DFT results

Calculations on PdY8 [P-62m] (-1.6% (0001) biaxial strain) with MACE-MPA-0 (machine-learned potential) yield a strain energy of 3.973 meV/atom and a ⟨σ∥⟩ (tension positive) of -1.330 GPa.
With HSE06 hybrid DFT, we obtain for Co3DyB2 [P6/mmm] (remark: doubtful) a D(E) averaged from about 0.2 eV below to about 0.2 eV above EF of 0.184 states/eV per atom.
Calculations on Ni5Pt2Co [I4/mmm] (uniaxial [001] strain of +1.5%) with WC yield a total magnetic moment per atom of 0.71 μ_B/atom.
Calculations on neptunium triiodide [P6_3/m] with PET-OMat-S+D3(BJ) (machine-learned potential) (remark: not the ground state) yield a bulk modulus B of 28 GPa.
With AK13, we obtain for Al2NP [R3m] an optical absorption threshold at 10 per micron of 3.473 eV, an optical reflectance for 589 nm light of 20.07 %, an optical constant n at 589 nm of 2.623, an imaginary refractive index (589 nm) of 0.011, an optical constant n at 193 nm of 2.633 and an imaginary refractive index (193 nm) of 2.169.
Calculations on CdZn2CuSc3Si2 [Amm2] with BEEF-vdW (remark: doubtful: it includes the strain energy of another functional's geometry) yield an enthalpy of formation of -0.48 eV per atom.
Calculations on Sn2NiCo4Au [Amm2] with DFT (PBEsol) yield a D(E) averaged from about 0.2 eV below to about 0.2 eV above EF of 0.975 states/eV per atom, a spin polarization around the Fermi energy of -45.76 % and a maximum spin magnetic moment on a single atom of 0.849 μB.
Calculations on NiBeMg5O8 [Immm] with TASK yield a conduction-band effective mass of 1.09 m₀.